{"formula": "Si(111) covered by 1 ML H (one per top Si atom)", "case": "etch step Cl(g) → Cl (on the site's own Si), with none of the surface's bonds parted (the first reaction of Cl• near the Si-Si back bond of (*Si)3SiCl), surface area of 1.15 nm² per cell", "xc": "HSE06-D3(BJ)//r²SCAN+rVV10", "remark": "this method missed its lab check on barriers; a barrierless path may exist; another bond may react more easily; its electronic state is in doubt; semilocal DFT tends to lower or remove radicals' barriers; the etchant has already bound at the start; the saddle may be that of another motion; without the halogen atom's spin-orbit coupling", "TS energy relative to separated reactants [eV]": -0.78}
{"formula": "ZrO2 in non-crystalline form", "case": "reaction Zr-O + H2 → Zr-H + H-O of one molecule with one Zr-O bond, one representative bond, d(Zr–O) = 2.02 Å, forming ∠Zr–O–Zr = 107° and 145°, attacked Zr bound to 7 O, leaving O to 3 Zr", "xc": "PBE0-D3(BJ) on r²SCAN+rVV10 geometries", "remark": "the same calculation in r2SCAN+rVV10 missed its lab check on reaction energies; a learned potential made the glass; other bonds change too; the search is unsure in glasses with a metal; the attacked bond doesn't fully break", "reaction energy relative to the gas-phase molecule and the pristine glass (negative = exothermic) [eV]": 1.01}
{"formula": "bilayer of α-In2Se3-type Ga2S3 (fourfold side up) on α-In2Se3-type Ga2S3 (fourfold side down) sliding from AbBcA BaCcB to AbBcA CbAaC stacking", "case": "sites labeled bottom to top, uppercase for anions and lowercase for cations", "xc": "rev-vdW-DF2", "remark": "not checked against measurements", "lattice parameter fixed to that of the isolated monolayer [Å]": 3.616, "change in the vacuum-to-vacuum electric potential difference, top minus bottom [mV]": -70.1, "switchable 2D polarisation (half the magnitude of the change in vertical dipole per unit area) [pC/m]": 0.310, "single-layer 2D elastic constant C11 [N/m]": 101.8, "single-layer 2D elastic constant C12 [N/m]": 41.5}
{"formula": "cobalt aluminide (CoAl)", "sg": "Pm-3m", "case": "suspended (111)-oriented film, 0.73 nm in thickness,, 9 atomic planes, both outermost planes Al, [10-1] transport at 300 K", "xc": "GGA-PBEsol", "remark": "not checked against measurements", "ballistic conductance divided by width (Gb/W) [G₀/nm]": 6.16, "ballistic conductance normalised to cross-sectional area [×10¹⁵ S/m²]": 0.651, "bulk-normalized ballistic conductance per area": 1.49, "conductivity relative to bulk at the same constant relaxation time": 1.29}